We ran HSE06 hybrid DFT on Li$_{6}$NCl$_{3}$ (space group P-3m1, No. 164) and found that its calculated E$_{gap}$ is 3.26 eV.